zirconium silicate in I4₁/amd, No. 141, calcium diffusing interstitially, path: the lowest for long-range travel along one line, charge +2
functional: DFT (r2SCAN)
remark: not checked against measurements
lowest principal component of the activation elastic dipole tensor, transition state minus the orientation average of the ground state (positive if the crystal expands): -2.9 eV
middle eigenvalue of ΔP = P_saddle − ⟨P_ground state⟩, with ⟨ ⟩ the average over orientations (positive for lattice expansion): -1.2 eV
ΔP_max, largest principal elastic dipole of the transition state after subtracting the orientation-averaged ground-state dipole (positive for dilatation of the crystal): 1.3 eV

bromellite (beryllium oxide), nitrogen diffusing interstitially, path: the lowest for long-range travel, charge -1
functional: DFT (PBEsol)
remark: not checked against measurements
lowest principal component of the activation elastic dipole tensor, transition state minus the orientation average of the ground state (positive if the crystal expands): -8.1 eV
middle eigenvalue of ΔP = P_saddle − ⟨P_ground state⟩, with ⟨ ⟩ the average over orientations (positive for lattice expansion): -5.4 eV
ΔP_max, largest principal elastic dipole of the transition state after subtracting the orientation-averaged ground-state dipole (positive for dilatation of the crystal): 13.8 eV

monoclinic zirconia in P2₁/c, No. 14, hafnium diffusing interstitially, path: the lowest for long-range travel along one line, charge +2
functional: DFT (PBEsol)
remark: a rival form or path lies close; not checked against measurements
lowest principal component of the activation elastic dipole tensor, transition state minus the orientation average of the ground state (positive if the crystal expands): 0.9 eV
middle eigenvalue of ΔP = P_saddle − ⟨P_ground state⟩, with ⟨ ⟩ the average over orientations (positive for lattice expansion): 11.9 eV
ΔP_max, largest principal elastic dipole of the transition state after subtracting the orientation-averaged ground-state dipole (positive for dilatation of the crystal): 14.3 eV

A-lanthanum oxide, sulfur diffusing interstitially, path: the lowest for long-range travel within one plane, charge +2
functional: DFT (r2SCAN)
remark: a rival form or path lies close; not checked against measurements
lowest principal component of the activation elastic dipole tensor, transition state minus the orientation average of the ground state (positive if the crystal expands): -7.5 eV
middle eigenvalue of ΔP = P_saddle − ⟨P_ground state⟩, with ⟨ ⟩ the average over orientations (positive for lattice expansion): 4.4 eV
ΔP_max, largest principal elastic dipole of the transition state after subtracting the orientation-averaged ground-state dipole (positive for dilatation of the crystal): 20.8 eV

theta-Al2O3 in C2/m, Ar migration by the interstitial mechanism, path: the lowest for long-range travel along one line, charge 0
functional: DFT (PBEsol)
remark: not checked against measurements
lowest principal component of the activation elastic dipole tensor, transition state minus the orientation average of the ground state (positive if the crystal expands): -5.4 eV
middle eigenvalue of ΔP = P_saddle − ⟨P_ground state⟩, with ⟨ ⟩ the average over orientations (positive for lattice expansion): -0.4 eV
ΔP_max, largest principal elastic dipole of the transition state after subtracting the orientation-averaged ground-state dipole (positive for dilatation of the crystal): 6.6 eV

zinc-blende gallium phosphide, molybdenum diffusing interstitially, path: the lowest for long-range travel, charge 0
functional: DFT (PBEsol)
remark: a change of spin could lower the barrier; not checked against measurements
lowest principal component of the activation elastic dipole tensor, transition state minus the orientation average of the ground state (positive if the crystal expands): 3.8 eV
middle eigenvalue of ΔP = P_saddle − ⟨P_ground state⟩, with ⟨ ⟩ the average over orientations (positive for lattice expansion): 10.6 eV
ΔP_max, largest principal elastic dipole of the transition state after subtracting the orientation-averaged ground-state dipole (positive for dilatation of the crystal): 12.8 eV

cubic yttrium oxide, tantalum diffusing interstitially, path: the lowest for long-range travel, charge +2
functional: hybrid DFT (HSE06)
remark: a change of spin could lower the barrier; the supercell may bias an open shell's anisotropy; not checked against measurements
lowest principal component of the activation elastic dipole tensor, transition state minus the orientation average of the ground state (positive if the crystal expands): -12.4 eV
middle eigenvalue of ΔP = P_saddle − ⟨P_ground state⟩, with ⟨ ⟩ the average over orientations (positive for lattice expansion): 1.0 eV
ΔP_max, largest principal elastic dipole of the transition state after subtracting the orientation-averaged ground-state dipole (positive for dilatation of the crystal): 14.5 eV

argutite (germanium dioxide), sulfur diffusing interstitially, path: the lowest for long-range travel along one line, charge +2
functional: hybrid DFT (HSE06)
remark: a rival form or path lies close; not checked against measurements
lowest principal component of the activation elastic dipole tensor, transition state minus the orientation average of the ground state (positive if the crystal expands): -20.7 eV
middle eigenvalue of ΔP = P_saddle − ⟨P_ground state⟩, with ⟨ ⟩ the average over orientations (positive for lattice expansion): -5.8 eV
ΔP_max, largest principal elastic dipole of the transition state after subtracting the orientation-averaged ground-state dipole (positive for dilatation of the crystal): 20.3 eV

anatase titanium dioxide, potassium diffusing interstitially, path: the lowest for long-range travel, charge +1
functional: DFT (PBEsol)
remark: not checked against measurements
lowest principal component of the activation elastic dipole tensor, transition state minus the orientation average of the ground state (positive if the crystal expands): -7.2 eV
middle eigenvalue of ΔP = P_saddle − ⟨P_ground state⟩, with ⟨ ⟩ the average over orientations (positive for lattice expansion): 1.9 eV
ΔP_max, largest principal elastic dipole of the transition state after subtracting the orientation-averaged ground-state dipole (positive for dilatation of the crystal): 19.2 eV

zircon-type hafnium silicate, carbon diffusing interstitially, path: the lowest for long-range travel along one line, charge +4
functional: DFT (PBEsol)
remark: a rival form or path lies close; not checked against measurements
lowest principal component of the activation elastic dipole tensor, transition state minus the orientation average of the ground state (positive if the crystal expands): -11.5 eV
middle eigenvalue of ΔP = P_saddle − ⟨P_ground state⟩, with ⟨ ⟩ the average over orientations (positive for lattice expansion): 4.7 eV
ΔP_max, largest principal elastic dipole of the transition state after subtracting the orientation-averaged ground-state dipole (positive for dilatation of the crystal): 9.1 eV

cubic boron nitride, V_B-mediated Sc_B diffusion, path: the lowest for long-range travel, charge -3
functional: hybrid DFT (HSE06)
remark: not checked against measurements
lowest principal component of the activation elastic dipole tensor, transition state minus the orientation average of the ground state (positive if the crystal expands): -23.9 eV
middle eigenvalue of ΔP = P_saddle − ⟨P_ground state⟩, with ⟨ ⟩ the average over orientations (positive for lattice expansion): 1.2 eV
ΔP_max, largest principal elastic dipole of the transition state after subtracting the orientation-averaged ground-state dipole (positive for dilatation of the crystal): 23.9 eV

face-centered cubic gold, V_Au-mediated Mo_Au diffusion, path: the lowest for long-range travel
functional: DFT (PBEsol)
remark: this method missed its lab check
lowest principal component of the activation elastic dipole tensor, transition state minus the orientation average of the ground state (positive if the crystal expands): 1.9 eV
middle eigenvalue of ΔP = P_saddle − ⟨P_ground state⟩, with ⟨ ⟩ the average over orientations (positive for lattice expansion): 1.9 eV
ΔP_max, largest principal elastic dipole of the transition state after subtracting the orientation-averaged ground-state dipole (positive for dilatation of the crystal): 8.6 eV

tetragonal rutile tin dioxide, argon diffusing interstitially, path: the lowest for long-range travel along one line, charge 0
functional: DFT (PBEsol)
remark: not checked against measurements
lowest principal component of the activation elastic dipole tensor, transition state minus the orientation average of the ground state (positive if the crystal expands): -0.6 eV
middle eigenvalue of ΔP = P_saddle − ⟨P_ground state⟩, with ⟨ ⟩ the average over orientations (positive for lattice expansion): 1.2 eV
ΔP_max, largest principal elastic dipole of the transition state after subtracting the orientation-averaged ground-state dipole (positive for dilatation of the crystal): 3.5 eV

bixbyite In2O3 in Ia-3, Sc migration by the vacancy mechanism, path: the lowest for long-range travel, on In's site, paired with a vacancy of In, charge -3
functional: DFT (r2SCAN)
remark: a rival form or path lies close; not checked against measurements
lowest principal component of the activation elastic dipole tensor, transition state minus the orientation average of the ground state (positive if the crystal expands): -3.8 eV
middle eigenvalue of ΔP = P_saddle − ⟨P_ground state⟩, with ⟨ ⟩ the average over orientations (positive for lattice expansion): 0.9 eV
ΔP_max, largest principal elastic dipole of the transition state after subtracting the orientation-averaged ground-state dipole (positive for dilatation of the crystal): 9.0 eV

3C-silicon carbide, V_Si-mediated P_Si diffusion, path: the lowest for long-range travel, charge 0
functional: hybrid DFT (HSE06)
remark: a rival form or path lies close; not checked against measurements
lowest principal component of the activation elastic dipole tensor, transition state minus the orientation average of the ground state (positive if the crystal expands): 1.2 eV
middle eigenvalue of ΔP = P_saddle − ⟨P_ground state⟩, with ⟨ ⟩ the average over orientations (positive for lattice expansion): 13.4 eV
ΔP_max, largest principal elastic dipole of the transition state after subtracting the orientation-averaged ground-state dipole (positive for dilatation of the crystal): 24.6 eV

Cu2O in Pn-3m, Ni migration by the interstitial mechanism, path: the lowest for long-range travel, charge +1
functional: DFT (PBEsol)
remark: a rival form or path lies close; the supercell may bias an open shell's anisotropy; not checked against measurements
lowest principal component of the activation elastic dipole tensor, transition state minus the orientation average of the ground state (positive if the crystal expands): -7.5 eV
middle eigenvalue of ΔP = P_saddle − ⟨P_ground state⟩, with ⟨ ⟩ the average over orientations (positive for lattice expansion): -6.0 eV
ΔP_max, largest principal elastic dipole of the transition state after subtracting the orientation-averaged ground-state dipole (positive for dilatation of the crystal): -3.4 eV